At the WC level, orthorhombic ZrMoCu6 (Pmm2, orthorhombic) (remark: doubtful: it includes the strain energy of another functional's geometry) shows a formation energy of 0.06 eV/atom. At the PBEsol level, cubic lanthanum aluminate (uniaxially strained by +2% along [110]) (remark: doubtful) shows a hole mass (harmonic mean over directions) of 0.890 m_e. At the PBEsol+D3(BJ) level, trigonal Ga8Te2Se3S3 (P3m1, trigonal) shows a volume of 23.3 Å³/atom. At the PBEsol level, hexagonal MgNi4PbSi2 (P-6m2, hexagonal) shows a formation energy of -0.35 eV/atom. At the PBEsol level, ScZnInO4 (R3m) (+1.5% biaxial strain in the (0001) plane, other dimensions held) shows a mean distance to the nearest neighbour of 2.049 Å, a shortest distance from In to its first shell of neighbours of 2.229 Å and a longest distance from In to its first shell of neighbours of 2.257 Å. According to LDA, monoclinic Cd8Se3Te5 (Pm, monoclinic) (Pm chemical order, 54% hetero-pairs) has an energy relative to the Pm order with 46% unlike pairs of -2.202 meV/atom. According to r²SCAN+D3(BJ), a sheet of SnCdSe2 (+0.75% uniaxial strain along a shortest lattice vector) (remark: doubtful) has an ionization potential of 5.68 eV. According to RPBE, rhombohedral MgCdS2 (R3m, rhombohedral) (+1% biaxial strain parallel to (0001)) has a hole mass (harmonic mean over directions) of 0.508 m_e, an energy relative to the unstrained cell of 1.446 meV/atom and a mean in-plane stress, positive in tension of 0.866 GPa.